Formula, System, Functional, Result
BiSbSe3, "sheet, two layers, parallel, Se over Se", PBE+D3(BJ), theoretical VBM–CBM gap 0.5 eV
NbS2, sheet, DFT-r2SCAN, electronic density of states near the Fermi level (within about 0.2 eV) 0.628 states/eV per atom